DFT results

amorphous 2:1:3 indium-gallium-zinc oxide, O atom (bonded to 4 Zn; 2.97 Å from the defect) at interstitial H (charge -1; as a hydroxyl; nearest metals Zn at 2.4 Å, Ga at 2.4 Å, Zn at 2.4 Å, Zn at 2.7 Å and Ga at 3.1 Å) by LAK on r2SCAN geometries (remark: such values missed their lab check; a learned potential made the glass; it may ionize in a larger cell; metals trap two of the electrons, and in HSE06 such forms are almost never as stable as charge +1) => quadrupole coupling C_Q of ¹⁷O 2.55 MHz
amorphous oxide of Ga and Zn in the atomic ratio 2:1, O atom (bonded to 1 Ga and 3 Zn; to 1 Ga and 2 Zn without the defect; 3.43 Å from the defect) at interstitial H (charge -1; as H on metal; nearest metals Ga at 1.6 Å, Zn at 2.1 Å, Ga at 2.3 Å, Ga at 2.9 Å and Ga at 3.1 Å) by LAK on r2SCAN geometries (remark: such values missed their lab check; a learned potential made the glass; usually not the lowest form at this charge; includes a lasting rearrangement of the glass; the sign means little, as η is near 1) => quadrupole coupling C_Q of ¹⁷O 3.08 MHz
amorphous 3:1:1 indium-gallium-zinc oxide, O atom (bonded to 4 In; 3.23 Å from the defect) at an O vacancy with one H 2.9 Å away (charge -1; as H on metal; the missing O was bonded to 2 In, 1 Ga and 1 Zn; the metals nearest to the vacant site are Ga at 1.4 Å, In at 2.0 Å, In at 2.2 Å, Zn at 2.4 Å and Ga at 3.2 Å) by r2SCAN meta-GGA (remark: such values missed their lab check; a learned potential made the glass; the structure isn't a minimum in HSE06; it may ionize in a larger cell; metals trap two of the electrons, and in HSE06 such forms are almost never as stable as charge +1) => quadrupole coupling C_Q of ¹⁷O -2.55 MHz, field-gradient asymmetry η 0.58
amorphous oxide of In and Ga in the atomic ratio 2:1, O atom (bonded to 3 In and 1 Ga; to 3 In without the defect; 3.60 Å from the defect) at an O vacancy holding one H (charge -1; as H on metal; the missing O was bonded to 2 In and 1 Ga; nearest metals Ga at 1.6 Å, In at 1.9 Å, In at 2.4 Å, In at 3.1 Å and Ga at 3.1 Å) by LAK on r2SCAN geometries (remark: such values missed their lab check; a learned potential made the glass; metals trap two of the electrons, and in HSE06 such forms are almost never as stable as charge +1) => quadrupole coupling C_Q of ¹⁷O 2.11 MHz
amorphous oxide of In and Zn in the atomic ratio 2:1, O atom (bonded to 2 In and 2 Zn at 1.96 to 2.28 Å), defect-free, quenched sample 6 by HSE06 on r2SCAN geometries (remark: such values missed their lab check; a learned potential made the glass) => quadrupole coupling C_Q of ¹⁷O 4.22 MHz
amorphous oxide of In and Zn in the atomic ratio 1:1, O atom (bonded to 1 In and 2 Zn; 3.20 Å from the defect) at an O vacancy (charge +2; the missing O was bonded to 1 In and 2 Zn; nearest metals Zn at 2.1 Å, Zn at 2.1 Å, In at 2.5 Å, In at 3.4 Å and Zn at 3.5 Å) by HSE06 on r2SCAN geometries (remark: such values missed their lab check; a learned potential made the glass) => quadrupole coupling C_Q of ¹⁷O -3.49 MHz
amorphous 1:4:1 indium-gallium-zinc oxide, O atom (bonded to 2 Ga and 1 Zn; 2.91 Å from the defect) at an O vacancy holding two H (charge 0; as two H on metals; the missing O was bonded to 3 Ga; nearest metals Ga at 2.1 Å, Ga at 2.3 Å, Ga at 2.9 Å, Zn at 3.0 Å and Ga at 3.2 Å) by r2SCAN meta-GGA (remark: such values missed their lab check; a learned potential made the glass; includes a lasting rearrangement of the glass) => quadrupole coupling C_Q of ¹⁷O 4.66 MHz, field-gradient asymmetry η 0.69
amorphous 2:3:1 indium-gallium-zinc oxide, O atom (of a hydroxyl; neighbours In at 2.22 Å (which has 6 O), In at 2.23 Å (6 O), In at 2.27 Å (6 O); H at 0.989 Å; 0.99 Å from the defect) at interstitial H (charge -1; as a hydroxyl; nearest metals In at 2.6 Å, In at 2.7 Å, In at 2.7 Å, In at 2.8 Å and In at 2.9 Å) by LAK on r2SCAN geometries (remark: such values missed their lab check; a learned potential made the glass; it may ionize in a larger cell; metals trap two of the electrons, and in HSE06 such forms are almost never as stable as charge +1; includes a lasting rearrangement of the glass) => quadrupole coupling C_Q of ¹⁷O -5.37 MHz, field-gradient asymmetry η 0.35
amorphous In-Zn oxide (In:Zn = 1:5), O atom (bonded to 4 Zn; 3.84 Å from the defect) at interstitial H (charge -1; as a hydroxyl; nearest metals Zn at 2.4 Å, Zn at 2.4 Å, Zn at 2.4 Å, Zn at 2.6 Å and Zn at 2.7 Å) by HSE06 on r2SCAN geometries (remark: such values missed their lab check; a learned potential made the glass; metals trap two of the electrons, and in HSE06 such forms are almost never as stable as charge +1; includes a lasting rearrangement of the glass) => quadrupole coupling C_Q of ¹⁷O 2.92 MHz
amorphous oxide of Ga and Zn in the atomic ratio 1:1, O atom (bonded to 2 Ga and 1 Zn; 3.81 Å from the defect) at interstitial H (charge +1; as a hydroxyl; nearest metals Zn at 2.4 Å, Zn at 2.5 Å, Zn at 2.5 Å, Ga at 3.0 Å and Zn at 3.0 Å) by HSE06 on r2SCAN geometries (remark: such values missed their lab check; a learned potential made the glass) => quadrupole coupling C_Q of ¹⁷O 5.20 MHz
amorphous oxide of In and Ga in the atomic ratio 1:1, O atom (bonded to 2 In and 1 Ga; 2.95 Å from the defect) at an O vacancy (charge +2; the missing O was bonded to 3 In and 1 Ga; nearest metals In at 2.1 Å, Ga at 2.2 Å, In at 2.3 Å, In at 2.6 Å and Ga at 3.4 Å) by LAK on r2SCAN geometries (remark: such values missed their lab check; a learned potential made the glass) => quadrupole coupling C_Q of ¹⁷O 4.80 MHz
amorphous oxide of In and Ga in the atomic ratio 1:5, O atom (of a hydroxyl; neighbours Ga at 1.92 Å (which has 4 O), In at 2.24 Å (5 O); H at 0.996 Å; 1.0 Å from the defect) at interstitial H (charge -1; as a hydroxyl; nearest metals Ga at 2.6 Å, In at 2.7 Å, Ga at 2.8 Å, Ga at 2.9 Å and Ga at 3.2 Å) by LAK on r2SCAN geometries (remark: such values missed their lab check; a learned potential made the glass; metals trap two of the electrons, and in HSE06 such forms are almost never as stable as charge +1; includes a lasting rearrangement of the glass) => quadrupole coupling C_Q of ¹⁷O 6.61 MHz, field-gradient asymmetry η 0.34
amorphous In-Zn oxide (In:Zn = 1:2), O atom (bonded to 2 In and 2 Zn; 3.09 Å from the defect) at an O vacancy holding one H (charge -1; as H on metal; the missing O was bonded to 2 In and 2 Zn; nearest metals In at 1.9 Å, Zn at 2.1 Å, Zn at 2.1 Å, In at 2.2 Å and Zn at 3.5 Å) by LAK on r2SCAN geometries (remark: such values missed their lab check; a learned potential made the glass; it may ionize in a larger cell; metals trap two of the electrons, and in HSE06 such forms are almost never as stable as charge +1) => quadrupole coupling C_Q of ¹⁷O -3.56 MHz
amorphous Ga-Zn oxide (Ga:Zn = 1:5), O atom (bonded to 4 Zn at 1.96 to 2.01 Å), defect-free, quenched sample 6 by r2SCAN meta-GGA (remark: such values missed their lab check; a learned potential made the glass) => quadrupole coupling C_Q of ¹⁷O 2.02 MHz, field-gradient asymmetry η 0.42
amorphous 1:2:1 indium-gallium-zinc oxide, O atom (bonded to 2 Ga and 1 Zn at 1.83 to 1.97 Å), defect-free, quenched sample 5 by r2SCAN meta-GGA (remark: such values missed their lab check; a learned potential made the glass) => quadrupole coupling C_Q of ¹⁷O 5.41 MHz, field-gradient asymmetry η 0.39
amorphous In-Ga oxide (In:Ga = 1:2), O atom (bonded to 1 In and 2 Ga; 3.19 Å from the defect) at an O vacancy (charge +2; the missing O was bonded to 1 In and 2 Ga; nearest metals Ga at 2.0 Å, Ga at 2.3 Å, In at 2.5 Å, Ga at 2.9 Å and Ga at 3.1 Å) by r2SCAN meta-GGA (remark: such values missed their lab check; a learned potential made the glass) => quadrupole coupling C_Q of ¹⁷O 6.37 MHz, field-gradient asymmetry η 0.61